Crystal; Space group; System; Method; Remark; Result
Sr0.25Ba0.75Bi2Ta2O9; I4/mmm, no. 139; random solid solution; r²SCAN; The cell didn't keep the structure that is given, since the atoms of one kind of site moved 0.51 Å together, so its values are those of a distorted form; "mean lengths of the given structures bonds (Sr–O) 2.77 Å; mean lengths of the given structures bonds (Ba–O) 2.81 Å"
SrCuTe0.5S0.5F; P4/nmm, no. 129; random solid solution; r²SCAN; The cell didn't keep the structure that is given, since its atoms moved up to 1.4 Å from their sites, so its values are those of a distorted form; "mean lengths of the given structures bonds (Cu–Te) 2.71 Å; mean lengths of the given structures bonds (Cu–S) 2.53 Å"